Calculated properties

HSE06 + one-dimensional multiphonon theory gives Sn on Ga's site next to a vacancy of As in zinc-blende GaAs (F-43m) (net spin 1 μB at charge +1 and 0 μB at charge 0, in a metastable form at charge +1) (remark: one charge is never the lowest (negative U); from an extrapolated curve; such values missed their lab check badly, and real capture can be far faster) a direct multiphonon-emission cross section for valence-band hole capture at 300 K, q = 0 of 6.2e-14 cm², a direct multiphonon-emission cross section for valence-band hole capture at 150 K, q = 0 of 9.9e-14 cm², a direct multiphonon-emission cross section for valence-band hole capture at 450 K, q = 0 of 4.4e-14 cm², a direct multiphonon hole capture coefficient at 300 K for the defect in charge state 0 of 9.5e-07 cm³/s and an Ea(σp) near 300 K, q = 0 before capture of -0.02 eV. r2SCAN+rVV10//rev-vdW-DF2 predicts that the ALD surface step HI* + F* → HF* + I* on Rh(111) with 11.9 nm⁻² of preadsorbed F (surface cell area 1.01 nm²) (remark: not checked against measurements; an adsorbed state may be short-lived; the slab's lower magnetic state isn't used) has a reaction energy with each species adsorbed separately of -2.57 eV. harmonic transition-state theory on RPBE//rev-vdW-DF2 predicts that the reaction MoO2(acac)2* → MoO(acac)2* + O* on Mo(110) precovered with 1.7 acac per nm² (1.75 nm² cell, acac: acetylacetonate) (remark: the saddle has no imaginary mode on a rigid slab; the layer rearranges into a higher form than its reference, and a lower one may exist; the search may have missed a lower arrangement of the layer; may be too fast, as any rise to the separated fragments isn't counted) has a log10 of the forward rate constant in s⁻¹ at 200 °C of 1.0, a log10 of the forward rate constant in s⁻¹ at 300 °C of 3.0, a log10 of the forward rate constant in s⁻¹ at 400 °C of 4.4 and a log10 of the reactive sticking coefficient at 300 °C, neglecting site blocking by the layer of -9.1. HSE06-D3(BJ)//r2SCAN+rVV10 gives the reaction Si-N-H* + TaCl5 → Si-N-TaCl4* + HCl (next cycle's ligand exchange; following N-H* + SiCl4 → N-SiCl3* + HCl and then N-SiCl3* + NH3 → N-SiCl2(NH2)* + HCl and then N-SiCl2(NH2)* + NH3 → N-SiCl(NH2)2* + HCl and then N-SiCl(NH2)2* + NH3 → N-Si(NH2)3* + HCl; the grafted Si is bonded to one NH of the surface) on β-phase Si3N4(0001) at coverages of 6.0 NH2 nm⁻² and 6.0 NH nm⁻² (1.50 nm² supercell) a theoretical thin-slab band gap with surface states for the starting surface of 4.11 eV, a vacuum-aligned highest occupied eigenvalue of the initial slab of -4.95 eV, a vacuum-referenced LUMO level of the slab prior to the reaction of -0.84 eV, a theoretical E_gap (thin slab, incl. surface states, after reaction, any gas product removed) of 2.48 eV, an energy of the slab's highest occupied state with respect to vacuum after reaction and desorption of any gaseous byproduct of -6.24 eV and a lowest unoccupied energy level of the product slab with respect to vacuum, without any gaseous by-product of -3.76 eV. r2SCAN+rVV10 gives the reaction O-SiMe2Cl* + NH3 → O-SiMe2(NH2)* + HCl (co-reactant's ligand exchange; following O-H* + SiMe2Cl2 → O-SiMe2Cl* + HCl; the grafted Si is bonded to one O of the surface) on hydroxylated α-cristobalite SiO2(101) (single silanols, 4.9 OH/nm²) (1.63 nm² supercell) (remark: not checked against measurements) a ΔE_ads of the pre-reaction complex (negative when bound) of -0.69 eV, an E(separated products) − E(separated reactants) of 0.34 eV, an overall reaction energy at the most favourable site found (isolated reactants → isolated products) of 0.26 eV, a ΔE_rxn from separated reactants to products still adsorbed on the surface of -0.19 eV and a volatile by-product desorption energy of 0.53 eV. HISS gives Cu substituting for Ga near the a-Al2O3/a-InGa3Zn2O8 interface (0.4 Å into the amorphous InGa3Zn2O8 from interface 1, at a site bonded to 4 O, Fermi level at the VBM of amorphous InGa3Zn2O8, against fcc Cu and α-Ga) (remark: one site in one model; a hybrid's energy for a metal is a doubtful reference; not checked against measurements) a formation energy (q = 0) of 5.04 eV and a formation energy (q = -1) of 6.54 eV. CCSD(T)//ωB97X-D3(BJ) gives the gas-phase dissociative electron attachment e⁻ + SnH(OMe)3 → SnH(OMe)2⁻ + OCH3 (remark: not checked against measurements) a reaction threshold energy from thermochemistry at 0 K of 0.81 eV. CCSD(T)//ωB97X-D3(BJ) predicts that dissociative electron capture by gaseous ZrCl4(CO) to give ZrCl3(CO)⁻ and atomic chlorine (remark: not checked against measurements) has a reaction threshold energy from thermochemistry at 0 K of 2.20 eV. HSE06 gives Pb at the Hf position in baddeleyite-type hafnium oxide (charge +1, spin 1/2, about C1 symmetry, nucleus: Hf with 7 O at 2.04 to 2.21 Å, 2.14 Å from the atom with the most spin) (remark: the isotropic part lacks core polarization) an isotropic hyperfine coupling constant of ¹⁷⁷Hf of -18.6 MHz and a ¹⁷⁷Hf dipolar HFC A_dip (A∥ = A_iso + 2A_dip) of -0.76 MHz. PBEsol on HSE06 geometries predicts that interstitial H (charge +1; 0.2 Å into the monoclinic HfO2 from the interface; nearest its centre are H at 0.0 Å, O at 1.0 Å and O at 1.9 Å) in a stack of monoclinic-phase (001) HfO2 on top of a-SiO2 (remark: atoms' shifts narrowly missed their lab check; one small model of the interface) has an initial-state contribution to the defect-induced O 1s binding-energy shift of an atom 3.4 Å from the defect's center of 0.26 eV, an initial-state contribution to the defect-induced Si 2p binding-energy shift of an atom 3.5 Å from the defect's center of 0.25 eV and an initial-state contribution to the defect-induced O 1s binding-energy shift of an atom 3.5 Å from the defect's center of 0.32 eV. PBEsol on HSE06 geometries gives interstitial Ni in α-Al2O3 (R-3c) (charge -1, spin 1/2, about C1 symmetry, nucleus: Al with 5 O at 1.83 to 2.07 Å and 1 Ni at 2.28 Å, 2.28 Å from the atom with the most spin) (remark: this charge is never the stable one) a ²⁷Al nuclear quadrupole coupling constant (NQCC) of -10.1 MHz and a Voronoi spin population of the atom of 0.077 electrons. harmonic transition-state theory on r2SCAN+rVV10//rev-vdW-DF2 predicts that the reaction Sc(Me-amd)3* → Sc(CH3NC(CH3)NCH2)(Me-amd)2* + H* on Al/Sc-terminated Al3Sc(111) precovered with 6.9 CH3 per nm² (2.03 nm² cell, Me-amd: N,N'-dimethylacetamidinate) (remark: the same calculation in rev-vdW-DF2 missed its lab check on clean surfaces' barriers; may be too fast, as any rise to the separated fragments isn't counted) has a log10 of the forward rate constant in s⁻¹ at 200 °C of -2.3, a log10 of the forward rate constant in s⁻¹ at 300 °C of 0.4, a log10 of the forward rate constant in s⁻¹ at 400 °C of 2.3 and a log10 of the reactive sticking coefficient at 300 °C, neglecting site blocking by the layer of -11.7.